Calculated properties

R-phase BiFeO3, neutral O interstitial (O_i), relative to the pure elements, supercell of 30 atoms
functional: RPBE
remark: doubtful: it includes the strain energy of another functional's geometry
defect formation energy: 1.67 eV

hexagonal close-packed Al, neutral single vacancy (Vac_Al), relative to the pure elements, supercell of 48 atoms
functional: PBEsol
defect formation energy: 0.64 eV
experiment: Al (fcc, Fm-3m): vacancy formation energy 0.66 eV (monovacancy, quenching)